DFT results

| Compound | Space group | Case | Method | Result |
|---|---|---|---|---|
| Pt₃Ge | #140 | external pressure of 9 GPa | PBEsol | lattice constant a 5.426 Å; lattice constant c 7.888 Å; density 18.82 g/cm³; mean distance to the nearest neighbour 2.542 Å |
| FeCuC5N6O | I4mm | - | DD-RSH-CAM | largest spin moment on one atom 1.317 μB; median energy of the optical transitions 12.51 eV |